rev-vdW-DF2//r2SCAN+rVV10 run on bare Ru(0001), (cyclopentadienyl)tris(dimethylamido)hafnium adsorbed on a full inhibitor layer of 1,2,4-triazole (bound by triazole → C2H3N3*; 3.8 per nm²), less one molecule per cell,, 1.57 nm² cell (remark: not checked against measurements) finished: molecular adsorption energy (negative if bound) = -1.04 eV
r2SCAN+rVV10 run on amorphous SiO2 surface with an OH density of 4.1 nm⁻², bis(ethylcyclopentadienyl)ruthenium adsorbed on a full inhibitor layer of hexamethyldisilazane (bound by SiMe3(NHSiMe3) + H* → SiC3H9* + SiC3H11N; 2.8 per nm²), in-plane cell area 1.45 nm² (remark: not checked against measurements; one patch of a glass that a learned potential made; the slab has a lower form) finished: molecular adsorption energy (negative if bound) = -0.61 eV